| formula | space group | case | method | remark | top zone-centre optical mode [cm-1] |
|---|---|---|---|---|---|
| AlB2-type TaB2 | P6/mmm | ε = +3.6% along [11-20], all other strain components zero | DFT-r2SCAN | without LO-TO splitting | 780 |
| Cd1 Pb3 S5 Sn1 | R3m | - | MACE-MPA-0 (machine-learned potential) | without LO-TO splitting | 249 |
| Cl6 Cs1 V1 | C2/m | - | SevenNet-0 (machine-learned potential) | without LO-TO splitting | 331 |
| Cu1 Sc3 Se7 Sn1 | P63 | - | MACE-MPA-0 (machine-learned potential) | without LO-TO splitting | 246 |
| Ir1 Mn1 Mo1 Ta1 | F-43m | - | PET-OMat-S (machine-learned potential) | without LO-TO splitting | 192 |
| Au1 Hg2 In1 S4 | Pmn21 | - | DFT-PBEsol | without LO-TO splitting | 348 |
| Co3Ni3GeSi5 | Pmm2 | - | PET-OMat-S (machine-learned potential) | without LO-TO splitting | 412 |
| Co3 Pd1 | Pmmn | - | EAM (force field) | without LO-TO splitting | 288 |
| Ba1 Cs1 F1 Te1 | P4/nmm | - | PET-MAD-S 1.6+D3(BJ) (machine-learned potential) | without LO-TO splitting | 230 |
| Al4 Fe2 Mn1 | R-3m | - | PET-OMat-S (machine-learned potential) | without LO-TO splitting | 377 |
| Hf2 Ni3 Y2 | R-3m | - | SevenNet-0 (machine-learned potential) | without LO-TO splitting | 182 |
| Cd1 Pb4 Se1 Te4 | Imm2 | - | DFT-PBEsol | without LO-TO splitting | 154 |